monoclinic (P21/c) HfO2 with Mg on 3.12% of the cation sites, compensating vacancies on 1.56% of the O sites and uncompensated vacancies on 1.56% of the O sites (stress-free, one quasi-random Hf31MgO62 cell) was studied in r²SCAN+rVV10, where its average dynamical charge of Mg, Born (transverse) equals 2.34 e, its average dynamical charge of Hf, Born (transverse) equals 5.05 e and its average dynamical charge of O, Born (transverse) equals -2.56 e.